First-principles data

r2SCAN ΔSCF on r2SCAN+rVV10 geometries predicts that a surface Cu atom (bonded to H and 9 Cu; level with the adsorbate-free surface's top heavy atom; one of 3 alike) beside reacted HBr (split into Br (on Cu) and H (on Cu)) on pristine Cu(111) (areal coverage of 1.14 per square nanometer) (remark: other products may be lower) has a core-level Cu 2p3/2 binding energy (from the Fermi level, calibrated to one measured line) of 932.70 eV, a core-level Cu 2p3/2 binding-energy shift (relative to the substrate's own line) of -0.10 eV, an initial-state part of the Cu 2p3/2 shift (relative to the substrate's own line) of -0.15 eV and a final-state (screening) part of the Cu 2p3/2 shift (relative to the substrate's own line) of 0.05 eV. r2SCAN-D4/SMD//B3LYP-D4 with 12 explicit outer waters gives the aqueous equilibrium [In(NH2OH)(H2O)5]³⁺ ⇌ [In(NH2OH)(OH)(H2O)4]²⁺ + H⁺ (ligand, in any protonation state: hydroxylamine) (remark: the same calculation in ωB97M-V/SMD missed its lab check; the method's mean absolute error on like measurements is 2.6 log units) a pKa at 25 °C of 1.0. rev-vdW-DF2 predicts that a WS₂/CuBiP₂S₆ heterostructure (monolayer on polar monolayer) (cells: 2×2 on 1×1, strained to fit: polar layer, polar-layer dipole: away from WS₂, contact side: Cu-free) (remark: not checked against measurements) has a valence band maximum relative to the vacuum above of -5.930 eV and a conduction band minimum relative to the vacuum above of -4.446 eV. PBE0-D3(BJ)//ωB97X-D3(BJ) gives the dissociation of an isolated GaH₂Br molecule into GaH₂ and Br⁻ upon capture of a free electron (remark: not checked against measurements) a thermochemical threshold energy at 0 K of 0.69 eV. r2SCAN+rVV10 predicts that a C atom (in C5H7O2, which has no bond to the surface; bonded to O and 2 C; one of 2 alike) of reacted acetylacetone (enol) (split into C5H7O2 (with no bond to the surface) and H (on N)) on β-Si3N4(0001) with 6.0 NH2 and 6.0 NH per nm² (coverage 0.67 per nm²) (remark: other products may be lower) has a bond length C-O of 1.26 Å, a shortest bond length C-C of 1.41 Å, a longest bond length C-C of 1.52 Å and a height above the adsorbate-free surface's top heavy atom of 2.9 Å. r2SCAN+rVV10 predicts that a freestanding (111)-oriented cubic Fm-3m HfO₂ thin film with a thickness of 2 cation layers (clean slab) (remark: not checked against measurements; the k-mesh can miss a band edge) has an ionisation energy (mean of both faces) of 7.26 eV, an electron affinity (mean of both faces) of 2.21 eV and a calculated band gap (counting any surface states) of 5.05 eV. r2SCAN+rVV10 on rescaled r2SCAN geometries gives an interstitial F atom in ruthenium silicide RuSi (Pm3̄m, #221) (p(F₂) = 1 bar, compound formation neglected) (remark: not checked against measurements) a log10 of the solubility in F atoms per host atom (100 °C) of -36.0, a log10 of the solubility in F atoms per host atom (400 °C) of -21.7 and a log10 of the solubility in F atoms per host atom (800 °C) of -15.1. ωB97M-V//ωB97X-D3(BJ) predicts that gaseous In(allyl)Me (name: (allyl)(methyl)indium) (remark: not checked against measurements; a structure keeps a stray imaginary mode) has an adiabatic electron affinity of 1.60 eV and an anion vertical detachment energy of 2.18 eV.